First-principles data

r²SCAN predicts that CdBeO2 (Pna21) has an electron density of states mass of 0.34 m_e, an effective density of conduction states at 300 K of 4.9e+18 per cm³, a distance to the next conduction band of 3.16 eV, a hole mass of 1.9 m_e, a hole density of states mass of 4.2 m_e and an effective density of valence states at 300 K of 2.2e+20 per cm³.
r²SCAN+rVV10 gives ZrSn2Br8 (C2/m) a volume of 32 Å³/atom.
r²SCAN gives Au9Cu2Pd (P4/mmm) a volume of 16 Å³/atom.
r²SCAN predicts that Ag2CaF8 (C2/c) has an electron mass (along [101]) of 4.9 m_e and an electron mass (along b) of 5.7 m_e.